Zn2InPN4 in I-4, tetragonal was studied in optB88-vdW, where its atomic volume equals 12.0 Å3/atom.
Ca2NiPdO6 in R-3 (R-3 order with 100% unlike pairs) was studied in DFT (r2SCAN), where its harmonic mean of the directional hole effective masses equals 4.124 m_e and its E − E(R3 ordering) equals 1.829 meV/atom.